Computed values

akimotoite (MgSiO3), (10-11) surface, 7.9 Å slab by r²SCAN+rVV10 -> electron affinity 2.13 eV
Cs4RbF5 (C2/m), (010) surface, 4.3 Å film by HSE06@PBE -> electron affinity 0.77 eV
CdCl2-type CoCl2 (R-3m), sheet, 2 layers by HSE03 -> electron affinity 4.20 eV
InGa4As5 (100) (Imm2, #44), 4.1 Å slab by PBE -> electron affinity 3.70 eV
BiOBr, Sn-for-Bi substitution (SnBi) in a sheet, 1-in-8 replacement by PBEsol (remark: doubtful) -> electron affinity 5.85 eV
BiSbSe2Te, neutral vacancy on the Se sublattice (VSe) (next to 2 Bi and 1 Sb) in a sheet, supercell of 20 atoms by vdW-DF-cx -> electron affinity 4.66 eV
CaC2 (001) (I4/mmm, #139), 15.8 Å slab by PBEsol -> electron affinity 4.77 eV
HfGeO4 (010) (Cmmm, #65), 13.4 Å slab by PBE -> electron affinity 5.94 eV